amorphous GaZnO_x (Ga/Zn = 1/2), O atom (neighbours Ga at 1.83 Å (which has 4 O), Zn at 1.90 Å (3 O), Zn at 2.01 Å (4 O); 2.82 Å from the defect) at an O vacancy (charge 0; the missing O was bonded to 1 Ga and 3 Zn; nearest metals Zn at 1.5 Å, Ga at 1.7 Å, Zn at 2.0 Å, Zn at 3.1 Å and Zn at 3.2 Å), 1 eV broadening, energy scale calibrated to ZnO's measured peak; LAK with a full core hole on r2SCAN geometries (remark: such values missed their lab check; a learned potential made the glass); onset of the O K-edge absorption (where the cross-section reaches 0.25 Mb) 531.44 eV; centroid of the O K-edge absorption (over 528 to 548 eV) 538.91 eV; peak energy of the O K-edge absorption (1st of 5 peaks) 534.4 eV; peak energy of the O K-edge absorption (2nd of 5 peaks) 537.5 eV; peak energy of the O K-edge absorption (3rd of 5 peaks) 540.5 eV; peak energy of the O K-edge absorption (4th of 5 peaks) 543.3 eV
amorphous GaZnO_x (Ga/Zn = 5/1), O atom (neighbours Ga at 1.84 Å (which has 5 O), Ga at 1.85 Å (4 O), Ga at 1.94 Å (5 O), Ga at 2.30 Å (5 O)), defect-free, quenched sample 2, 1 eV broadening, energy scale calibrated to ZnO's measured peak; r2SCAN with a full core hole (remark: such values missed their lab check; a learned potential made the glass); onset of the O K-edge absorption (where the cross-section reaches 0.25 Mb) 533.11 eV; centroid of the O K-edge absorption (over 528 to 548 eV) 539.67 eV; peak energy of the O K-edge absorption (1st of 4 peaks) 534.9 eV; peak energy of the O K-edge absorption (2nd of 4 peaks) 539.5 eV; peak energy of the O K-edge absorption (3rd of 4 peaks) 543.2 eV; peak energy of the O K-edge absorption (4th of 4 peaks) 546.1 eV